{"formula": "bixbyite indium sesquioxide", "case": "indium-site hafnium next to indium-site aluminum, charge +1, on the In site with 6 O at 2.18 Å and the In site with 6 O at 2.13 to 2.23 Å", "xc": "DFT-r2SCAN", "remark": "such values missed their lab check, which had only other elements", "initial-state chemical shift of the indium 3d binding energy for one atom 2.7 Å from the centre of the defect, referenced to the perfect lattice [eV]": 0.41, "initial-state chemical shift of the indium 3d binding energy for one atom 3.8 Å from the centre of the defect, referenced to the perfect lattice [eV]": 0.29, "initial-state chemical shift of the indium 3d binding energy for one atom 3.9 Å from the centre of the defect, referenced to the perfect lattice [eV]": 0.47, "initial-state chemical shift of the indium 3d binding energy for one atom 4.5 Å from the centre of the defect, referenced to the perfect lattice [eV]": 0.24, "initial-state chemical shift of the indium 3d binding energy for one atom 4.6 Å from the centre of the defect, referenced to the perfect lattice [eV]": 0.24, "initial-state chemical shift of the indium 3d binding energy for one atom 5.3 Å from the centre of the defect, referenced to the perfect lattice [eV]": 0.42}